Computed values

| Compound | Space group | Case | Method | Remark | Formation energy [eV] |
|---|---|---|---|---|---|
| MgZn2O3 | R3 | neutral Mg vacancy (site 1 of 2), 24-atom cell, from the pure elements | PBE | doubtful: it includes the strain energy of another functional's geometry | 8.02 |
| Hf2TaS5Se | P3m1 | neutral Ta-on-Hf antisite (site 2 of 2), 36-atom cell, from the pure elements | PET-MAD-S 1.6 (machine-learned potential) | doubtful: it includes the strain energy of another functional's geometry | 1.83 |
| Y₂TaNbO₈ | C2 | v_Y[0] defect (site 2 of 2), 24-atom cell, from the pure elements | r2SCAN | doubtful: it includes the strain energy of another functional's geometry | 15.82 |
| Si₆Ge₅Sn | P3m1 | v_Ge[0] defect (site 1 of 5), 36-atom cell, from the pure elements | LDA | doubtful: it includes the strain energy of another functional's geometry | 2.80 |